- wurtzite GaN (space group P63mc, hexagonal), (Vac(Ga)–Ca(Ga)) defect complex, spin-polarized, total moment 1 μB at charge state +1 and 0 μB at charge state 0: HSE (remark: the same atoms are lower as another defect) mass-weighted displacement ΔQ between the charge states (+1/0) 2.10 amu^½ Å, largest displacement of an atom between the charge states (+1/0) 0.16 Å